DFT results

harmonic transition-state theory on r2SCAN+rVV10//rev-vdW-DF2 predicts that the reaction Rh(hfac)(CO)2* + O* → Rh(CO)2* + CF3C(O)2CHC(CF3)O* on Rh(111) precovered with 7.6 O per nm² (1.57 nm² cell, hfac: hexafluoroacetylacetonate) (remark: the same calculation in rev-vdW-DF2 missed its lab check on clean surfaces' barriers; the layer rearranges into a higher form than its reference, and a lower one may exist; the layer has a lower arrangement that the search missed; the search may have missed a lower arrangement of the layer; the barrier may be too low, as DFT didn't follow the whole path; DFT didn't follow the whole path; the slab's lower magnetic state isn't used; may be too fast, as any rise to the separated fragments isn't counted) has a log10(kf/s⁻¹) at 200 °C, per site at unit coverages of -2.9, a log10(kf/s⁻¹) at 300 °C, per site at unit coverages of -0.3 and a log10(kf/s⁻¹) at 400 °C, per site at unit coverages of 1.5.
PBEsol on HSE06 geometries gives the magnesium–nitrogen complex (Mg_Al–N_O) in corundum (alumina) (charge 0, spin 1, about C1 symmetry, nucleus: Al with 5 O at 1.83 to 1.96 Å and 1 N at 1.93 Å, 1.93 Å from the atom with the most spin) an aluminum-27 nuclear quadrupole coupling eQV_zz/h of -4.23 MHz and a Voronoi spin population of the atom of 0.004 electrons.
r2SCAN gives orthorhombic zirconium disilicide in Cmcm (C49 phase (c < a < b setting), uniaxial tension along [001], lateral stresses relaxed) (remark: past the first instability in r2SCAN) a lowest normal-mode frequency of a small supercell at tensile strain ε = 10% (centre-of-mass translations omitted, negative for an unstable mode) of -2.01 THz, a lowest normal-mode frequency of a small supercell at tensile strain ε = 15% (centre-of-mass translations omitted, negative for an unstable mode) of -4.66 THz and a lowest normal-mode frequency of a small supercell at tensile strain ε = 22.5% (centre-of-mass translations omitted, negative for an unstable mode) of -7.06 THz.
ωB97M-V/SMD//B3LYP-D4 gives the aqueous cleavage of the Ti-N bond of Ti(OH)3-NH2 (a cluster model of the oxidised surface of a nitride of Ti) by HCl (3 further explicit waters, etchant at 1 mol/L, its parts already together, a path on which the metal first binds the new group) (remark: this method missed its lab check; the metal has fewer neighbors than in many solids, so may react far more easily than its film; the metal may hold too few waters; ωB97M-V's barriers on metals are below measured ones) a gas-phase electronic contribution to ΔG‡ at 25 °C of 24.2 kJ/mol, a continuum solvation contribution to the Gibbs energy of activation at 25 °C of 20.0 kJ/mol, a zero-point vibrational energy (ZPVE) contribution to the Gibbs energy of activation at 25 °C of -2.0 kJ/mol, a ΔH‡_thermal (25 °C, excl. ZPE) of -1.2 kJ/mol and an entropic contribution (−TΔS‡) to the Gibbs free energy of activation at 25 °C of 2.7 kJ/mol.